First-principles data

When a 2D sheet of HgNO3I in Pnma, orthorhombic (N = 2 layers) is calculated with HSE06+D3, the theoretical VBM–CBM gap is 3.82 eV.
We ran r²SCAN+D3(BJ) on a neutral F vacancy (site 2 of 3) in PdF5 in C2/c (36-atom cell) and found that its density of states N(E) averaged over approximately EF ± 0.4 eV is 0.833 states/eV per atom.
We ran BEEF-vdW on a La-on-Ba substitution (La(Ba)) (10-fold site) in BaBS3 in P1, triclinic (1/6 substitution) and found that its theoretical maximum bandgap in the neighbourhood of the Fermi energy is 1.755 eV and its theoretical energy gap between occupied and unoccupied states is 0.000 eV.
We ran GGA-PBEsol on the (001) facet of Pd5Ni4 in Immm, orthorhombic (10.8 Å thin film) and found that its surface energy σ is 2.35 J/m².
We ran SOGGA on a (11-20) film of RbTeF6 (about 8 Å thick (on the ordered crystal's own axes), with Br for the outermost F) and found that its density of states N(E) averaged over approximately EF ± 0.2 eV is 0.144 states/eV per atom.
When a neutral Y-on-Ag antisite in Sr2YAgSe4 in P2/m (32-atom cell, from the pure elements) is calculated with r²SCAN+rVV10 (remark: doubtful: it includes the strain energy of another functional's geometry), the defect formation energy is -3.10 eV.
We ran GGA-PBEsol on Cs3RbTe2Cl8Br4 in P-4m2, tetragonal and found that its bulk modulus B is 11 GPa.
We ran r²SCAN on the (100) facet of CoCrAs2 in Pmn2_1, orthorhombic (6.9 Å thin film) and found that its density of states N(E) averaged over approximately EF ± 0.4 eV is 0.487 states/eV per atom, its spin polarisation in the vicinity of the Fermi level is 15.39 % and its maximum spin magnetic moment on a single atom is 3.180 μ_B.
We ran vdW-DF-C09 on a neutral N interstitial (N(i)) in Sc2Pd2Pb in P4/mbm, tetragonal (pure-element reservoirs, 30-atom supercell) (remark: doubtful: it includes the strain energy of another functional's geometry) and found that its defect formation energy is -1.44 eV.
When V substituting for Ti in TiNi4Cu3 in Fmmm (1 in 4) is calculated with HSE06, the substitution energy E_sub is 1.01 eV.
When a (100) surface slab of BaAl2S4 (barium thioaluminate) (approximately 8 Å thick, indexed in the ordered unit cell, with Se on the outermost S sites) is calculated with r²SCAN, the VBM depth below vacuum is 6.42 eV.
When Zn substituting for Mg in MgCuSnS4 in Imma (1 in 4) is calculated with HSE06, the density of states N(E) averaged over approximately EF ± 0.4 eV is 0.539 states/eV per atom.
When Mg substituting for Ag in YPtAg2 in I4/mmm (1 in 18) is calculated with r²SCAN+SOC, the density of states N(E) averaged over approximately EF ± 0.4 eV is 0.299 states/eV per atom.
We ran r²SCAN on Y3BiMo4N12 in C2 and found that its conduction-band effective mass is 1.21 m_e.
We ran LDA on the (001) facet of MgY2Se3 in I4/mmm, tetragonal (8.6 Å thin film) and found that its density of states N(E) averaged over approximately EF ± 0.2 eV is 0.521 states/eV per atom.
We ran GGA-PBEsol on Cs4Au2AsP in Amm2, orthorhombic and found that its formation energy is -0.48 eV/atom.